First-principles data

## rutile TiO2 (P42/mnm), F on O's site next to F on O's site, charge 0, spin 1, about C2 symmetry, nucleus: Ti with 6 O at 1.91 to 2.00 Å, 3.56 Å from the atom with the most spin, mean of 2 alike
HSE06 hybrid DFT results
remark: hardly checked against measurements for such a metal; much of the isotropic part may be the PAW potential's error; the orbital term is left out, and may be large
isotropic part of the ⁴⁷Ti hyperfine tensor: -1.29 MHz